At the PET-MAD-S 1.6+D3(BJ) (machine-learned potential) level, LiCdBr3 in C2/m shows a formation energy of -1.43 eV per atom.